PBEsol run on SrCaIr2O6 (strontium calcium iridium oxide) in #38 (remark: doubtful: it includes the strain energy of another functional's geometry) finished: mixing enthalpy with respect to Cmcm CaIrO3 and Cmcm SrIrO3 = 3.650 meV atom⁻¹